According to binary-encounter-Bethe (BEB) theory on Hartree-Fock orbitals with an ωB97M-V threshold, gaseous SnCl3(OtBu) (name: (tert-butoxo)trichlorotin) (remark: not checked against measurements) has a total electron-impact ionization cross section at 100 eV of 22.5 Å², a total electron-impact ionization cross section at 200 eV of 17.9 Å², a total electron-impact ionization cross section at 500 eV of 10.4 Å² and a total electron-impact ionization cross section at 1000 eV of 6.31 Å².
According to binary-encounter-Bethe (BEB) theory on Hartree-Fock orbitals with an ωB97M-V threshold, gaseous TaCl4(dmae) (name: tetrachloro(2-dimethylaminoethoxo)tantalum) (remark: not checked against measurements; Hartree-Fock's electronic state may differ from DFT's) has a total electron-impact ionization cross section at 100 eV of 27.9 Å², a total electron-impact ionization cross section at 200 eV of 22.3 Å², a total electron-impact ionization cross section at 500 eV of 13.1 Å² and a total electron-impact ionization cross section at 1000 eV of 7.98 Å².
At the binary-encounter-Bethe (BEB) theory on Hartree-Fock orbitals with an ωB97M-V threshold level, gaseous SbCl2(OMe) (name: dichloro(methoxo)antimony) (remark: not checked against measurements) shows a total electron-impact ionization cross section at 100 eV of 13.5 Å², a total electron-impact ionization cross section at 200 eV of 10.6 Å², a total electron-impact ionization cross section at 500 eV of 6.15 Å² and a total electron-impact ionization cross section at 1000 eV of 3.71 Å².
According to binary-encounter-Bethe (BEB) theory on Hartree-Fock orbitals with an ωB97M-V threshold, gaseous H3PO4 (name: phosphoric acid) (remark: not checked against measurements) has a total electron-impact ionization cross section at 100 eV of 8.72 Å², a total electron-impact ionization cross section at 200 eV of 7.60 Å², a total electron-impact ionization cross section at 500 eV of 4.79 Å² and a total electron-impact ionization cross section at 1000 eV of 2.99 Å².
According to binary-encounter-Bethe (BEB) theory on Hartree-Fock orbitals with an ωB97M-V threshold, gaseous LiF (name: lithium fluoride) (remark: not checked against measurements) has a total electron-impact ionization cross section at 100 eV of 2.99 Å², a total electron-impact ionization cross section at 200 eV of 2.60 Å², a total electron-impact ionization cross section at 500 eV of 1.66 Å² and a total electron-impact ionization cross section at 1000 eV of 1.04 Å².
According to binary-encounter-Bethe (BEB) theory on Hartree-Fock orbitals with an ωB97M-V threshold, gaseous TiF4(SMe2) (name: (dimethyl sulfide)tetrafluorotitanium) (remark: not checked against measurements; Hartree-Fock's electronic state may differ from DFT's) has a total electron-impact ionization cross section at 100 eV of 14.5 Å², a total electron-impact ionization cross section at 200 eV of 12.6 Å², a total electron-impact ionization cross section at 500 eV of 7.94 Å² and a total electron-impact ionization cross section at 1000 eV of 4.97 Å².
At the binary-encounter-Bethe (BEB) theory on Hartree-Fock orbitals with an ωB97M-V threshold level, gaseous SiHFClI (name: chlorofluoroiodosilane) (remark: not checked against measurements) shows a total electron-impact ionization cross section at 100 eV of 11.1 Å², a total electron-impact ionization cross section at 200 eV of 8.55 Å², a total electron-impact ionization cross section at 500 eV of 4.93 Å² and a total electron-impact ionization cross section at 1000 eV of 2.97 Å².
According to binary-encounter-Bethe (BEB) theory on Hartree-Fock orbitals with an ωB97M-V threshold, gaseous SF2Br (name: bromodifluorosulfur) (remark: not checked against measurements) has a total electron-impact ionization cross section at 100 eV of 8.01 Å², a total electron-impact ionization cross section at 200 eV of 6.75 Å², a total electron-impact ionization cross section at 500 eV of 4.17 Å² and a total electron-impact ionization cross section at 1000 eV of 2.58 Å².
According to binary-encounter-Bethe (BEB) theory on Hartree-Fock orbitals with an ωB97M-V threshold, gaseous TaHCl4 (name: tetrachlorohydridotantalum) (remark: not checked against measurements; Hartree-Fock's electronic state may differ from DFT's) has a total electron-impact ionization cross section at 100 eV of 15.3 Å², a total electron-impact ionization cross section at 200 eV of 12.0 Å², a total electron-impact ionization cross section at 500 eV of 6.96 Å² and a total electron-impact ionization cross section at 1000 eV of 4.20 Å².
At the binary-encounter-Bethe (BEB) theory on Hartree-Fock orbitals with an ωB97M-V threshold level, gaseous TiCl3I (name: trichloroiodotitanium) (remark: not checked against measurements; Hartree-Fock's electronic state may differ from DFT's) shows a total electron-impact ionization cross section at 100 eV of 15.8 Å², a total electron-impact ionization cross section at 200 eV of 12.2 Å², a total electron-impact ionization cross section at 500 eV of 7.00 Å² and a total electron-impact ionization cross section at 1000 eV of 4.20 Å².
At the binary-encounter-Bethe (BEB) theory on Hartree-Fock orbitals with an ωB97M-V threshold level, gaseous GeMeCl3 (name: trichloro(methyl)germane) (remark: not checked against measurements) shows a total electron-impact ionization cross section at 100 eV of 13.9 Å², a total electron-impact ionization cross section at 200 eV of 10.8 Å², a total electron-impact ionization cross section at 500 eV of 6.20 Å² and a total electron-impact ionization cross section at 1000 eV of 3.72 Å².
At the binary-encounter-Bethe (BEB) theory on Hartree-Fock orbitals with an ωB97M-V threshold level, gaseous RhHCl2 (name: dichlorohydridorhodium) (remark: not checked against measurements; Hartree-Fock's electronic state may differ from DFT's; a ground state's spin is unsure) shows a total electron-impact ionization cross section at 100 eV of 10.6 Å², a total electron-impact ionization cross section at 200 eV of 8.49 Å², a total electron-impact ionization cross section at 500 eV of 5.05 Å² and a total electron-impact ionization cross section at 1000 eV of 3.08 Å².